Computed values

| crystal | case | method | remark | (+1/0) charge transition level above the a-Y2O3 VBM [eV] | E_CBM(a-Y2O3) − ε(+1/0) [eV] | (+1/0) charge transition level above the a-SiO2 VBM [eV] | E_CBM(a-SiO2) − ε(+1/0) [eV] |
|---|---|---|---|---|---|---|---|
| oxygen vacancy (V_O) close to the interface between amorphous Y2O3 and amorphous SiO2 | a-Y2O3 side, 2.7 Å from interface 1, site with 4 Y nearest neighbors | hybrid DFT (HSE06) | one site in one model; a metastable level; a nearby site is lower; a lower state of another sort isn't counted; this method missed its lab check | 3.57 | 1.58 | 5.09 | 2.38 |